- Ag1 Br5 Cl1 Cs2 Cu1 (I4mm, No. 107): r²SCAN density 4.629 g/cm³, mean distance to the nearest neighbour 2.676 Å, lattice constant a 7.474 Å, lattice constant c 11.20 Å, mean distance from Br to its nearest neighbour 2.412 Å, mean distance from Cl to its nearest neighbour 2.409 Å
- ordered Al0.25In0.75S (Pm, No. 6): GGA-PBEsol density 4.633 g/cm³, mean distance to the nearest neighbour 2.443 Å, lattice constant a 4.454 Å, lattice constant b 3.849 Å, lattice constant c 10.45 Å, β of the conventional cell 90.29 °
- Ag2 Pd1 Pt1 Rh2 (C2/m, No. 12): r²SCAN density 13.11 g/cm³, mean distance to the nearest neighbour 2.696 Å, lattice constant a 9.560 Å, lattice constant b 5.530 Å, lattice constant c 8.411 Å, β of the conventional cell 124.5 °
- CaMg4NbO6 (C2/m): r²SCAN density 4.305 g/cm³, mean distance to the nearest neighbour 2.066 Å, lattice constant a 5.324 Å, lattice constant b 9.490 Å, lattice constant c 5.336 Å, β of the conventional cell 111.0 °